We ran r²SCAN on cubic Sr$_{4}$Cu (Pm$\bar{3}$m, No. 221) and found that its interband imaginary permittivity ε″ at 3 eV is 2.8 and its interband imaginary permittivity ε″ at 5 eV is 1.8.
When Y2Ru3Ga (P63/mmc) is calculated with r²SCAN, the mean atomic volume is 18.0 Å³ per atom.
When C12H10ClIN2 (P-1) is calculated with r2SCAN+rVV10 shifted to the HSE06 gap, the 589 nm refractive index along an indicatrix axis inclined at 46° to a is 1.82, the 589 nm refractive index along an indicatrix axis inclined at 45° to a is 1.96 and the n at 589 nm along the indicatrix axis 30° from the crystallographic c axis is 2.36.
When monoclinic MgPuO$_{4}$ (P2$_{1}$/c, No. 14) is calculated with r2SCAN+U, the mean atoms-in-molecules (AIM) basin volume for Mg is 4.9 Å3, the mean atoms-in-molecules (AIM) basin volume for Pu is 13.8 Å3 and the mean atoms-in-molecules (AIM) basin volume for O is 14.6 Å3.
When MgTe (F-43m) is calculated with r2SCAN+SOC, the split-off energy Δ$_{so}$ is 0.83 eV, the valence-band spin-splitting energy is 0.00 meV and the magnitude of the conduction-band spin splitting is 0.00 meV.
We ran r2SCAN+rVV10 on monoclinic CuAuBr$_{4}$ (C2/c, No. 15) and found that its EFG V$_{zz}$ (Cu) is 2.41 ×10²¹ V/m², its EFG asymmetry parameter η at the Cu site is 0.03, its Cu NQCC (absolute value) is 12.8 MHz and its highest-frequency Cu NQR line is 6.42 MHz.
When monoclinic CmO(OH) (P2$_{1}$/m, No. 11) is calculated with r²SCAN, the average Bader volume of Cm is 17.5 Å3, the mean atoms-in-molecules (AIM) basin volume for O is 14.5 Å3 and the mean atoms-in-molecules (AIM) basin volume for H is 2.8 Å3.
When tetragonal La$_{2}$MgIr$_{3}$P$_{4}$ (P$\bar{4}$m2, No. 115) is calculated with r²SCAN, the closest Ir–P contact distance is 2.36 Å, the closest Mg–P contact distance is 2.55 Å and the closest La–P contact distance is 3.15 Å.